Computed values

With DFT-r2SCAN, we obtain for ordered BaSe0.75Te0.25 [No. 139] an isotropic shear modulus μ (Hill approximation) of 21.38 GPa, a Young's modulus (Voigt–Reuss–Hill average) of 53.60 GPa, an elastic stiffness coefficient c11 of 82.98 GPa, an elastic stiffness coefficient c12 of 12.28 GPa, an elastic stiffness coefficient c13 of 12.68 GPa and an elastic stiffness coefficient c33 of 84.65 GPa.

Calculations on the neutral V_N defect (site 1 of 7) in Ga3Al5N7As [No. 8] (32-site supercell, all Δμ = 0 relative to the elemental phases) with r2SCAN+D4 yield a defect formation enthalpy ΔHf of 5.7 eV.

Calculations on the neutral Cd_Sn defect in ilmenite cadmium metastannate [No. 148] (40-site supercell, all Δμ = 0 relative to the elemental phases) with BEEF-vdW (remark: doubtful: it includes the strain energy of another functional's geometry) yield a defect formation enthalpy ΔHf of 5.1 eV.

Calculations on the Nb_Hf defect (site 2 of 3) in ordered Hf0.75Zr0.25S1.75Se0.25 [No. 6] (substitution level 1/6) with r2SCAN+rVV10 (remark: doubtful) yield a total spin magnetic moment of the cell of 1 μ_B and a largest atomic spin magnetic moment of 0.602 μ_B.